PtNi6Ge (space group P-6m2, no. 187), neutral N_i center, 24-site supercell by optPBE-vdW → density of states within about 0.4 eV of the Fermi level 1.328 states/eV per atom, net spin moment of the cell 0.001 μB, largest spin moment on one atom 0.000 μB
Ca5MgZn2 (space group Fmmm) by r2SCAN meta-GGA → density of states within about 0.4 eV of the Fermi level 0.892 states/eV per atom
Ti2ZrMoSe8 (space group C2/m, no. 12) by MS1 → density of states within about 0.4 eV of the Fermi level 0.294 states/eV per atom, spin polarisation near the Fermi level 51.82 %, largest spin moment on one atom 1.675 μB
YAuAl (space group Pnma), Ga substituting for Au, 1 in 8 by HSE06 hybrid DFT → density of states within about 0.4 eV of the Fermi level 0.377 states/eV per atom
Pt2Au2Mg3Ag (space group R-3m, no. 166) by WC (remark: doubtful) → density of states within about 0.4 eV of the Fermi level 0.402 states/eV per atom
AuCu3-type NpPd3, neutral Pd_i center, 32-site supercell by r2SCAN meta-GGA → density of states within about 0.4 eV of the Fermi level 0.852 states/eV per atom, net spin moment of the cell 0.000 μB, largest spin moment on one atom 3.698 μB
InTe (space group Fm-3m), Ir substituting for In, 1 in 16 by MS-B86bl → density of states within about 0.4 eV of the Fermi level 0.408 states/eV per atom
ordered Hf0.75Ti0.25Se1.5Te0.5 (space group P2/m, no. 10) by r2SCAN meta-GGA → density of states within about 0.4 eV of the Fermi level 0.263 states/eV per atom
Y6ZnSe5 (space group C2/m, no. 12) by vdW-DF2 → density of states within about 0.4 eV of the Fermi level 0.408 states/eV per atom
W2As3 (space group C2/m, no. 12) by r2SCAN+rVV10 → density of states within about 0.4 eV of the Fermi level 0.343 states/eV per atom
TiHfCN (space group Pmm2), Bi substituting for Ti (next to 2 C and 4 N), 1 in 8 by r2SCAN meta-GGA → density of states within about 0.4 eV of the Fermi level 0.242 states/eV per atom
Mg3Sc4Cu (space group P4/mmm, no. 123) by TM → density of states within about 0.4 eV of the Fermi level 1.016 states/eV per atom
CaMg5Ga2 (space group Immm), Si substituting for Ga, 1 in 6 by DFT (PBEsol) → density of states within about 0.4 eV of the Fermi level 0.378 states/eV per atom
IrRh (space group Pmmn, no. 59), neutral Va_Rh center, 32-site supercell by HSE06 hybrid DFT → density of states within about 0.4 eV of the Fermi level 0.799 states/eV per atom
Y5Ir2Sb (space group I4/mcm), La substituting for Y (3-fold site), 10% La by WC → density of states within about 0.4 eV of the Fermi level 0.888 states/eV per atom
HfRuCoAl (space group Imm2, no. 44) by DFT (PBEsol) → density of states within about 0.4 eV of the Fermi level 0.242 states/eV per atom, shear modulus (Hill average) 107.5 GPa, Young's modulus (Hill average) 274.3 GPa, Poisson's ratio (Hill average) 0.275, longitudinal speed of sound in a polycrystal 5.678 km/s, transverse speed of sound in a polycrystal 3.161 km/s